DFT results

formula; case; functional; remark; Si-H bond length within the adsorbate [Å]
SiH4 on Ir(111) with 7.8 preadsorbed F atoms per nm²; simulation cell of 1.03 nm² in the surface plane; rev-vdW-DF2; "an adsorbed state may be short-lived; only a state on top of the layer, and a chemisorbed one may have been missed; it may split as it lands"; 1.49